First-principles data

## olivine-type magnesium thioaluminate
r2SCAN+rVV10 results
bulk modulus: 74 GPa